First-principles data

compound, space group, functional, result
SnRu₂Ge, P4/mmm, DFT (r2SCAN), Vzz at the Ru nucleus 0.74 ×10²¹ V/m²; Ru-site field-gradient asymmetry parameter 0.00; magnitude of the Ru quadrupole coupling constant 8.22 MHz; highest ν_NQR(Ru) 2.47 MHz; Vzz at the Sn nucleus -1.69 ×10²¹ V/m²; Sn-site field-gradient asymmetry parameter 0.00
Na₂Lu₃Te₄O₁₂I₃, P2/c, DFT (r2SCAN), Vzz at the Na nucleus -1.29 ×10²¹ V/m²; Na-site field-gradient asymmetry parameter 0.82; magnitude of the Na quadrupole coupling constant 3.26 MHz; highest ν_NQR(Na) 1.80 MHz
Pd₁₂FeCr₃, P4/mmm, DFT (r2SCAN), Vzz at the Fe nucleus -1.09 ×10²¹ V/m²; Fe-site field-gradient asymmetry parameter 0.00
VCuRb₂Br₆, P-3m1, r2SCAN+U+rVV10, Vzz at the Rb nucleus 1.14 ×10²¹ V/m²; Rb-site field-gradient asymmetry parameter 0.00; magnitude of the Rb quadrupole coupling constant 3.67 MHz; highest ν_NQR(Rb) 1.83 MHz; Vzz at the Cu nucleus 5.65 ×10²¹ V/m²; Cu-site field-gradient asymmetry parameter 0.00